| Compound | Symmetry | System | Theory | Remark | Result |
|---|---|---|---|---|---|
| monoclinic PdPtGeSi | Pm, #6 | - | DFT-PBEsol | - | lattice parameter a 5.689 angstrom; unit-cell parameter b 3.564 angstrom; unit cell dimension c 6.073 angstrom; ρ 10.85 g cm⁻³; mean nearest-neighbour (NN) spacing 2.460 angstrom; angle β between the conventional lattice vectors a and c 90.00 deg |
| tetragonal Ge2SnMgO4 | P4mm, #99 | P = 3 GPa | rVV10 | - | ΔV/V -8.200 % |
| Sn2GePb | R3m | - | PET-MAD-S 1.6 (machine-learned potential) | without LO-TO splitting | highest phonon wavenumber at q = 0 (without LO–TO splitting) 203 cm⁻¹ |
| cubic Ca3Pb | Pm-3m, #221 | ε_biax = +2% in the (110) plane | DFT-PBEsol | - | V/N 32.2 Å^3/atom |
| orthorhombic GeSi3O8 | Immm, #71 | sheared by +2.25% between the [010] and [100] axes | DFT-PBEsol | - | strain energy E_s 2.956 meV atom⁻¹; shear stress σ_s 5.069 GPa |
| rhombohedral PbAl2B2O7 | R32, #155 | - | SevenNet-l3i5 (machine-learned potential) | - | min. optical phonon freq. at Γ (imag. as negative) 49.08 cm⁻¹ |
| tetragonal HfWS5 | I4mm, #107 | P = 3 GPa | DFT-PBE | - | lattice parameter a 6.511 angstrom; unit cell dimension c 10.85 angstrom; ρ 3.774 g cm⁻³; mean nearest-neighbour (NN) spacing 2.263 angstrom; shortest S–X distance (X in the first shell) 2.178 angstrom; maximum first-shell bond length around sulfur 2.407 angstrom |
| orthorhombic NbZrSi2O8 | Amm2, #38 | P = 1.5 GPa | DFT-PBE | - | V/N 11.3 Å^3/atom |
| trigonal Sc2AlN3 | P-3m1, #164 | - | PET-OMat-S (machine-learned potential) | - | V/N 10.5 Å^3/atom |
| orthorhombic AlBNAs | Pmm2, #25 | in the unit cell of AlBNP | DFT-PBEsol | - | D(E) averaged from about 0.2 eV below to about 0.2 eV above E_F 0.176 states/eV per atom; average Fermi velocity 8.723 10⁵ m/s |
| orthorhombic AlMoCo2 | Cmmm, #65 | - | DFT-PBE | - | computed band gap 0.00 eV |
| tetragonal CuSnO2 | P4mm, #99 | ε_biax = -1% in the (001) plane | rev-vdW-DF2 | - | average Fermi velocity 4.378 10⁵ m/s; strain energy E_s 2.181 meV atom⁻¹; ⟨σ_∥⟩ (tension positive) -2.098 GPa |
| orthorhombic Zr3SiO8 | Amm2, #38 | - | DFT-PBE | - | average electron effective mass 1.26 m0 |
| hexagonal In2GaAlSe6 | P-6m2, #187 | - | PBEsol+D3(BJ)-ATM | doubtful | Hill shear modulus 19.32 GPa; Young's modulus E in the Hill approximation 53.08 GPa; elastic stiffness constant C11 91.25 GPa; elastic stiffness constant C12 76.31 GPa; elastic stiffness constant C13 40.49 GPa; elastic stiffness constant C33 133.3 GPa |
| tetragonal Cd2SeTe | P-4m2, #115 | ε_biax = +1% in the (001) plane | optB88-vdW | - | computed smallest valence-to-conduction band gap at the same k-point 0.295 eV |
| tetragonal ZrVTe8 | P422, #89 | - | PET-OMat-S (machine-learned potential) | - | min. optical phonon freq. at Γ (imag. as negative) 60.77 cm⁻¹ |